Computed values

According to r2SCAN+D3(BJ), the monoclinic ordered Cd0.6Zn0.4S (010) surface in Cm, no. 8 (6.0 Å thick layer) has an E_vac − E_VBM of 6.2 eV.
At the LDA level, a thin film exposing the (100) face of YPO4 (around 10 Å in thickness) shows an E_vac − E_VBM of 7.4 eV.